Simulation summary

r2SCAN+rVV10//rev-vdW-DF2 gives SiH₃* on Ir(211) at an acac precoverage of 1.6 nm⁻² (1.82 nm² cell, acac: acetylacetonate) (remark: the same calculation in rev-vdW-DF2 missed its lab check on clean surfaces; a bond is so stretched that an adsorbate may be little more than its pieces; the layer rearranges into a higher form than its reference, and a lower one may exist; an adsorbed state may be short-lived; the layer has a lower arrangement that the search missed; the search may have missed a lower arrangement of the layer) an energy of formation from SiH₄(g) and H₂(g) of -2.41 eV.